{"compound": "amorphous In-Ga-Zn oxide (In:Ga:Zn = 5:1:6)", "system": "O atom (bonded to 1 In and 2 Zn; 3.46 Å from the defect) at an O vacancy with one H 2.7 Å away (charge -1; as H on metal; the missing O was bonded to 2 In and 2 Zn; the metals nearest to the vacant site are In at 1.7 Å, Zn at 1.9 Å, In at 2.0 Å, Zn at 2.7 Å and Ga at 3.6 Å)", "method": "r²SCAN", "remark": "such values missed their lab check; a learned potential made the glass; it may ionize in a larger cell; metals trap two of the electrons, and in HSE06 such forms are almost never as stable as charge +1", "¹⁷O quadrupole coupling constant (C_Q) [MHz]": 2.90, "quadrupolar asymmetry parameter η_Q": 0.82}
{"compound": "a-GaZnO (Ga:Zn = 5:1)", "system": "O atom (bonded to 3 Ga; 2.62 Å from the defect) at an O vacancy with one H 2.0 Å away (charge -1; as H on metal; the missing O was bonded to 3 Ga; the metals nearest to the vacant site are Ga at 1.2 Å, Ga at 1.5 Å, Ga at 2.9 Å, Ga at 3.3 Å and Ga at 3.5 Å)", "method": "r²SCAN", "remark": "such values missed their lab check; a learned potential made the glass; metals trap two of the electrons; includes a lasting rearrangement of the glass", "¹⁷O quadrupole coupling constant (C_Q) [MHz]": 5.20, "quadrupolar asymmetry parameter η_Q": 0.47}
{"compound": "a-InGaO (In:Ga = 1:5)", "system": "O atom (bonded to 3 Ga at 1.89 to 1.90 Å), sample 4, generated by quenching, no defect introduced", "method": "HSE06 on r²SCAN geometries", "remark": "such values missed their lab check; a learned potential made the glass", "¹⁷O quadrupole coupling constant (C_Q) [MHz]": 4.84}
{"compound": "amorphous Ga-Zn oxide (Ga:Zn = 2:1)", "system": "O atom (bonded to 3 Ga; 3.61 Å from the defect) at interstitial H (charge -1; as H on metal; nearest metals Ga at 1.5 Å, Ga at 3.3 Å, Zn at 3.3 Å, Ga at 3.3 Å and Ga at 3.4 Å)", "method": "HSE06 on r²SCAN geometries", "remark": "such values missed their lab check; a learned potential made the glass; usually not the lowest form at this charge; includes a lasting rearrangement of the glass", "¹⁷O quadrupole coupling constant (C_Q) [MHz]": 6.28}
{"compound": "a-InZnO (In:Zn = 1:2)", "system": "O atom (bonded to 2 In and 2 Zn; 3.82 Å from the defect) at interstitial H (charge -1; as a hydroxyl; nearest metals Zn at 2.4 Å, Zn at 2.4 Å, Zn at 2.4 Å, Zn at 2.4 Å and In at 2.5 Å)", "method": "LAK on r²SCAN geometries", "remark": "such values missed their lab check; a learned potential made the glass; it may ionize in a larger cell; metals trap two of the electrons, and in HSE06 such forms are almost never as stable as charge +1", "¹⁷O quadrupole coupling constant (C_Q) [MHz]": -1.97}
{"compound": "a-InGaO (In:Ga = 1:1)", "system": "O atom (bonded to 3 In and 1 Ga; 3.85 Å from the defect) at an O vacancy holding two H (charge 0; as two H on metals; the missing O was bonded to 2 In and 2 Ga; nearest metals Ga at 2.2 Å, Ga at 2.2 Å, In at 2.3 Å, In at 2.8 Å and In at 3.4 Å)", "method": "r²SCAN", "remark": "such values missed their lab check; a learned potential made the glass", "¹⁷O quadrupole coupling constant (C_Q) [MHz]": 2.41, "quadrupolar asymmetry parameter η_Q": 0.39}
{"compound": "non-crystalline In–Ga–Zn oxide with [In]:[Ga]:[Zn] = 2:1:3", "system": "O atom (of a hydroxyl; neighbours Zn at 2.06 Å (which has 4 O), In at 2.17 Å (5 O), In at 2.50 Å (6 O); H at 0.985 Å; 0.98 Å from the defect) at two interstitial H from a split H2 (charge 0; as one H on metal and a hydroxyl; the metals nearest to either H are Zn at 1.7 Å, Zn at 1.8 Å, Zn at 2.2 Å, In at 2.6 Å and In at 2.8 Å)", "method": "LAK on r²SCAN geometries", "remark": "such values missed their lab check; a learned potential made the glass", "¹⁷O quadrupole coupling constant (C_Q) [MHz]": -5.06, "quadrupolar asymmetry parameter η_Q": 0.37}
{"compound": "a-GaZnO (Ga:Zn = 1:5)", "system": "O atom (bonded to 1 Ga and 3 Zn at 1.84 to 2.14 Å) (the higher in coupling of 2 such), sample 3, generated by quenching, no defect introduced", "method": "r²SCAN", "remark": "such values missed their lab check; a learned potential made the glass", "¹⁷O quadrupole coupling constant (C_Q) [MHz]": 3.20, "quadrupolar asymmetry parameter η_Q": 0.36}
{"compound": "a-InGaO (In:Ga = 3:1)", "system": "O atom (bonded to 3 In and 1 Ga; 3.62 Å from the defect) at interstitial H (charge -1; as H on metal; nearest metals In at 1.7 Å, In at 2.1 Å, In at 2.9 Å, Ga at 3.0 Å and In at 3.6 Å)", "method": "HSE06 on r²SCAN geometries", "remark": "such values missed their lab check; a learned potential made the glass; usually not the lowest form at this charge; includes a lasting rearrangement of the glass", "¹⁷O quadrupole coupling constant (C_Q) [MHz]": 2.87}
{"compound": "amorphous In-Zn oxide (In:Zn = 5:1)", "system": "O atom (bonded to 3 In; to 4 In without the defect; 1.44 Å from the defect) at an O vacancy (charge +2; the missing O was bonded to 4 In; nearest metals In at 2.2 Å, In at 2.2 Å, In at 2.4 Å, In at 2.4 Å and In at 3.0 Å)", "method": "LAK on r²SCAN geometries", "remark": "such values missed their lab check; a learned potential made the glass", "¹⁷O quadrupole coupling constant (C_Q) [MHz]": -2.99}
{"compound": "a-InGaO (In:Ga = 2:1)", "system": "O atom (bonded to 1 In and 2 Ga; 2.56 Å from the defect) at interstitial H (charge -1; as H on metal; nearest metals Ga at 1.6 Å, In at 2.1 Å, Ga at 3.0 Å, Ga at 3.1 Å and Ga at 3.4 Å)", "method": "HSE06 on r²SCAN geometries", "remark": "such values missed their lab check; a learned potential made the glass; usually not the lowest form at this charge", "¹⁷O quadrupole coupling constant (C_Q) [MHz]": 4.80}
{"compound": "amorphous In-Ga oxide (In:Ga = 1:2)", "system": "O atom (bonded to 1 In and 2 Ga at 1.80 to 2.21 Å), defect-free, quenched sample 6", "method": "r²SCAN", "remark": "such values missed their lab check; a learned potential made the glass; the sign means little, as η is near 1", "¹⁷O quadrupole coupling constant (C_Q) [MHz]": -4.93, "quadrupolar asymmetry parameter η_Q": 0.98}
{"compound": "a-InZnO (In:Zn = 1:3)", "system": "O atom (bonded to 4 Zn; 3.18 Å from the defect) at an O vacancy holding two H (charge +2; as one H on metal and a hydroxyl; the missing O was bonded to 4 Zn; nearest metals Zn at 1.9 Å, Zn at 1.9 Å, Zn at 2.1 Å, Zn at 3.2 Å and Zn at 3.4 Å)", "method": "r²SCAN", "remark": "such values missed their lab check; a learned potential made the glass", "¹⁷O quadrupole coupling constant (C_Q) [MHz]": -2.71, "quadrupolar asymmetry parameter η_Q": 0.56}
{"compound": "a-GaZnO (Ga:Zn = 1:2)", "system": "O atom (bonded to 1 Ga and 2 Zn at 1.80 to 1.92 Å), sample 5, generated by quenching, no defect introduced", "method": "HSE06 on r²SCAN geometries", "remark": "such values missed their lab check; a learned potential made the glass", "¹⁷O quadrupole coupling constant (C_Q) [MHz]": 4.65}
{"compound": "amorphous In-Ga-Zn oxide (In:Ga:Zn = 2:3:1)", "system": "O atom (bonded to 1 In and 2 Ga at 1.84 to 2.16 Å), defect-free, quenched sample 6", "method": "HSE06 on r²SCAN geometries", "remark": "such values missed their lab check; a learned potential made the glass", "¹⁷O quadrupole coupling constant (C_Q) [MHz]": 5.40}
{"compound": "non-crystalline In–Ga–Zn oxide with [In]:[Ga]:[Zn] = 1:3:6", "system": "O atom (bonded to 1 In, 2 Ga and 1 Zn; 3.72 Å from the defect) at interstitial H (charge -1; as a hydroxyl; nearest metals Zn at 2.5 Å, Ga at 2.5 Å, Zn at 2.5 Å, Ga at 2.7 Å and Zn at 3.0 Å)", "method": "LAK on r²SCAN geometries", "remark": "such values missed their lab check; a learned potential made the glass; metals trap two of the electrons, and in HSE06 such forms are almost never as stable as charge +1; includes a lasting rearrangement of the glass; the sign means little, as η is near 1", "¹⁷O quadrupole coupling constant (C_Q) [MHz]": 3.34}
{"compound": "a-InZnO (In:Zn = 2:1)", "system": "O atom (bonded to 2 In and 2 Zn; 2.93 Å from the defect) at an O vacancy holding two H (charge +2; as one H on metal and a hydroxyl; the missing O was bonded to 4 In; nearest metals In at 2.1 Å, In at 2.3 Å, In at 2.3 Å, In at 2.7 Å and Zn at 3.7 Å)", "method": "LAK on r²SCAN geometries", "remark": "such values missed their lab check; a learned potential made the glass", "¹⁷O quadrupole coupling constant (C_Q) [MHz]": 3.87}
{"compound": "non-crystalline In–Ga–Zn oxide with [In]:[Ga]:[Zn] = 4:1:1", "system": "O atom (neighbours Zn at 1.89 Å (which has 4 O), Zn at 1.96 Å (5 O), In at 1.98 Å (5 O); 2.5 Å from the defect) at an O vacancy with one H 3.7 Å away (charge -1; as H on metal; the missing O was bonded to 4 In; the metals nearest to the vacant site are Ga at 1.7 Å, In at 1.7 Å, In at 1.8 Å, In at 3.2 Å and Zn at 3.6 Å)", "method": "LAK on r²SCAN geometries", "remark": "such values missed their lab check; a learned potential made the glass; it may ionize in a larger cell; metals trap two of the electrons, and in HSE06 such forms are almost never as stable as charge +1", "¹⁷O quadrupole coupling constant (C_Q) [MHz]": -4.37, "quadrupolar asymmetry parameter η_Q": 0.80}
{"compound": "amorphous In-Ga-Zn oxide (In:Ga:Zn = 3:2:1)", "system": "O atom (bonded to 4 In; 3.73 Å from the defect) at an O vacancy holding two H (charge 0; as two H on metals; the missing O was bonded to 1 In and 2 Ga; nearest metals Ga at 2.1 Å, In at 2.1 Å, Ga at 2.4 Å, Ga at 3.2 Å and In at 3.7 Å)", "method": "LAK on r²SCAN geometries", "remark": "such values missed their lab check; a learned potential made the glass; the sign means little, as η is near 1", "¹⁷O quadrupole coupling constant (C_Q) [MHz]": -2.52}
{"compound": "a-InZnO (In:Zn = 1:5)", "system": "O atom (bonded to 4 Zn; 2.99 Å from the defect) at interstitial H (charge -1; as H on metal; nearest metals Zn at 1.7 Å, In at 1.9 Å, Zn at 2.7 Å, Zn at 2.8 Å and Zn at 3.0 Å)", "method": "HSE06 on r²SCAN geometries", "remark": "such values missed their lab check; a learned potential made the glass; usually not the lowest form at this charge; includes a lasting rearrangement of the glass", "¹⁷O quadrupole coupling constant (C_Q) [MHz]": 2.76}
{"compound": "non-crystalline In–Ga–Zn oxide with [In]:[Ga]:[Zn] = 1:4:1", "system": "O atom (bonded to 3 Ga; 2.45 Å from the defect) at an O vacancy holding two H (charge +2; as one H on metal and a hydroxyl; the missing O was bonded to 1 In, 1 Ga and 2 Zn; nearest metals Zn at 1.9 Å, Zn at 2.0 Å, Ga at 2.2 Å, In at 2.4 Å and Ga at 3.5 Å)", "method": "HSE06 on r²SCAN geometries", "remark": "such values missed their lab check; a learned potential made the glass; the structure isn't a minimum in HSE06", "¹⁷O quadrupole coupling constant (C_Q) [MHz]": 4.64}
{"compound": "non-crystalline In–Ga–Zn oxide with [In]:[Ga]:[Zn] = 1:1:4", "system": "O atom (bonded to 2 In and 2 Zn at 2.02 to 2.19 Å), sample 6, generated by quenching, no defect introduced", "method": "HSE06 on r²SCAN geometries", "remark": "such values missed their lab check; a learned potential made the glass; the sign means little, as η is near 1", "¹⁷O quadrupole coupling constant (C_Q) [MHz]": 2.80}
{"compound": "a-InZnO (In:Zn = 1:1)", "system": "O atom (bonded to 2 In and 2 Zn; 2.49 Å from the defect) at an O vacancy with one H 3.4 Å away (charge -1; as H on metal; the missing O was bonded to 3 In and 1 Zn; the metals nearest to the vacant site are Zn at 1.6 Å, In at 1.9 Å, In at 1.9 Å, In at 2.8 Å and In at 3.4 Å)", "method": "LAK on r²SCAN geometries", "remark": "such values missed their lab check; a learned potential made the glass; it may ionize in a larger cell; metals trap two of the electrons, and in HSE06 such forms are almost never as stable as charge +1", "¹⁷O quadrupole coupling constant (C_Q) [MHz]": 3.39}
{"compound": "non-crystalline In–Ga–Zn oxide with [In]:[Ga]:[Zn] = 3:1:1", "system": "O atom (bonded to 3 In and 1 Ga; to 2 In and 1 Ga without the defect; 2.31 Å from the defect) at an O vacancy (charge +2; the missing O was bonded to 2 In and 1 Ga; nearest metals Ga at 1.8 Å, In at 2.0 Å, In at 2.5 Å, In at 3.4 Å and Zn at 3.5 Å)", "method": "HSE06 on r²SCAN geometries", "remark": "such values missed their lab check; a learned potential made the glass; includes a lasting rearrangement of the glass", "¹⁷O quadrupole coupling constant (C_Q) [MHz]": 1.90}
{"compound": "amorphous In2O3", "system": "O atom (neighbours In at 2.07 Å (which has 5 O), In at 2.19 Å (5 O), In at 2.24 Å (5 O), In at 2.46 Å (6 O); 2.88 Å from the defect) at an O vacancy holding one H (charge +1; as H on metal; the missing O was bonded to 4 In; nearest metals In at 2.2 Å, In at 2.3 Å, In at 2.3 Å, In at 2.6 Å and In at 3.9 Å)", "method": "LAK on r²SCAN geometries", "remark": "such values missed their lab check; a learned potential made the glass", "¹⁷O quadrupole coupling constant (C_Q) [MHz]": 2.02, "quadrupolar asymmetry parameter η_Q": 0.10}
{"compound": "non-crystalline In–Ga–Zn oxide with [In]:[Ga]:[Zn] = 3:1:2", "system": "O atom (bonded to 2 In and 1 Ga; 3.39 Å from the defect) at an O vacancy with one H 2.0 Å away (charge -1; as H on metal; the missing O was bonded to 3 In; the metals nearest to the vacant site are In at 1.7 Å, In at 1.7 Å, In at 2.2 Å, Ga at 3.6 Å and Ga at 3.6 Å)", "method": "LAK on r²SCAN geometries", "remark": "such values missed their lab check; a learned potential made the glass; metals trap two of the electrons, and in HSE06 such forms are almost never as stable as charge +1", "¹⁷O quadrupole coupling constant (C_Q) [MHz]": 5.29}
{"compound": "a-GaZnO (Ga:Zn = 1:1)", "system": "O atom (bonded to 2 Ga and 1 Zn; 2.80 Å from the defect) at an O vacancy (charge +2; the missing O was bonded to 2 Ga and 1 Zn; nearest metals Ga at 2.0 Å, Ga at 2.1 Å, Zn at 2.5 Å, Ga at 3.3 Å and Ga at 3.4 Å)", "method": "LAK on r²SCAN geometries", "remark": "such values missed their lab check; a learned potential made the glass", "¹⁷O quadrupole coupling constant (C_Q) [MHz]": 4.08}
{"compound": "non-crystalline In–Ga–Zn oxide with [In]:[Ga]:[Zn] = 10:1:1", "system": "O atom (bonded to 2 In and 1 Ga at 1.81 to 2.11 Å) (the lower in coupling of 2 such), sample 5, generated by quenching, no defect introduced", "method": "HSE06 on r²SCAN geometries", "remark": "such values missed their lab check; a learned potential made the glass", "¹⁷O quadrupole coupling constant (C_Q) [MHz]": 4.33}
{"compound": "amorphous Ga2O3", "system": "O atom (bonded to 3 Ga; 2.79 Å from the defect) at an O vacancy holding one H (charge +1; as H on metal; the missing O was bonded to 3 Ga; nearest metals Ga at 1.9 Å, Ga at 1.9 Å, Ga at 2.2 Å, Ga at 3.2 Å and Ga at 3.4 Å)", "method": "LAK on r²SCAN geometries", "remark": "such values missed their lab check; a learned potential made the glass", "¹⁷O quadrupole coupling constant (C_Q) [MHz]": 5.63}
{"compound": "non-crystalline In–Ga–Zn oxide with [In]:[Ga]:[Zn] = 5:1:3", "system": "O atom (bonded to 3 In at 2.04 to 2.10 Å), sample 5, generated by quenching, no defect introduced", "method": "HSE06 on r²SCAN geometries", "remark": "such values missed their lab check; a learned potential made the glass", "¹⁷O quadrupole coupling constant (C_Q) [MHz]": 4.16}
{"compound": "amorphous In-Ga-Zn oxide (In:Ga:Zn = 1:2:1)", "system": "O atom (bonded to 1 In, 2 Ga and 1 Zn; 3.28 Å from the defect) at an O vacancy (charge 0; the missing O was bonded to 2 In, 1 Ga and 1 Zn; nearest metals Zn at 1.7 Å, In at 2.1 Å, In at 2.1 Å, Ga at 2.5 Å and In at 3.3 Å)", "method": "HSE06 on r²SCAN geometries", "remark": "such values missed their lab check; a learned potential made the glass", "¹⁷O quadrupole coupling constant (C_Q) [MHz]": -2.31}